DFT results

r2SCAN+rVV10 predicts that AlMg<sub>6</sub>LiO<sub>8</sub> [Fm-3m] has a crystal density of 3.57 g/cc, an E<sub>hull</sub> (compound itself excluded from the hull) of 7 meV per atom and a cohesive energy E<sub>c</sub> of 5.46 eV atom⁻¹.

DFT (PBEsol) predicts that NbSc<sub>3</sub>P<sub>4</sub> [P6<sub>3</sub>/mmc] has a crystal density of 4.22 g/cc, an E<sub>hull</sub> (compound itself excluded from the hull) of 38 meV per atom and a total DOS at the Fermi energy of 0.06 per eV per atom.

HSE06, on the structure from r2SCAN+rVV10 predicts that InSbS [C2/m] has a HSE06 electronic dielectric constant of 7.99.

DFT-LDA predicts that the (103) surface of BaPt2B2 [I4/mmm] has a surface energy σ of 1.0 J/m2.

r2SCAN meta-GGA gives Ge<sub>2</sub>N<sub>2</sub>Te [Cmc2<sub>1</sub>] a bulk elastic modulus of 70 GPa.

r2SCAN+U predicts that CdFe2F6 [P42/mnm] has a net spin moment of 0.0 μ_B/atom.

r2SCAN+rVV10 predicts that MgGe3Se6 [R3] has a calculated band-gap energy of 0.3 eV.

r2SCAN+U gives the (01-12) face of Ca<sub>2</sub>Fe<sub>3</sub>SbP<sub>6</sub>O<sub>24</sub> [R3] (remark: may be polar) a surface energy σ of 0.9 J/m2.

r2SCAN meta-GGA gives MoN [P-6m2] an E<sub>form</sub> of -0.5 eV atom⁻¹. As measured, MoN (phase not stated) has a formation enthalpy of -70 kJ/mol, or -0.363 eV/atom.

r2SCAN meta-GGA gives the (103) surface of GaHf2TaO8 [I-42m] a surface energy σ of 1.5 J/m2.

r2SCAN meta-GGA predicts that Al<sub>2</sub>Ca<sub>2</sub>SrGe<sub>2</sub> [Immm] has an E<sub>form</sub> of -0.6 eV atom⁻¹.

r2SCAN meta-GGA gives LiPd2Be15 [P3m1] a crystal density of 3.66 g/cc, an E<sub>hull</sub> (compound itself excluded from the hull) of 26 meV per atom, a cohesive energy E<sub>c</sub> of 3.89 eV atom⁻¹ and a total DOS at the Fermi energy of 0.12 per eV per atom.

Boltzmann equation in r2SCAN gives chalcopyrite ZnSiP<sub>2</sub> [I-42d] (temperature: 300) an average lattice thermal conductivity at 300 K (r2SCAN) of 27.7 W m-1 K-1, a minimum principal component of κ<sub>ph</sub>(300 K) from the BTE at the r²SCAN level of 27.57 W m-1 K-1, a lattice thermal conductivity anisotropy ratio κ<sub>max</sub>/κ<sub>min</sub> at 300 K (BTE, r2SCAN) of 1.01, a mean phonon Γ/ω at 300 K (r2SCAN BTE) of 0.62 % and a fractional contribution of intermode tunnelling to κ<sub>ph</sub> at T = 300 K from the phonon Boltzmann equation in r2SCAN of 0.58 %.

r2SCAN+rVV10 gives GeIrSe [P2<sub>1</sub>/c] an E<sub>form</sub> of -0.5 eV atom⁻¹.

r2SCAN meta-GGA predicts that Hf<sub>3</sub>Sb<sub>2</sub>O<sub>9</sub> [C2] has a shear modulus of 77 GPa and an elastic modulus of 196 GPa.

r2SCAN meta-GGA gives BiInAcSb [P2<sub>1</sub>/m] a mean atomic volume of 33 Å^3/atom.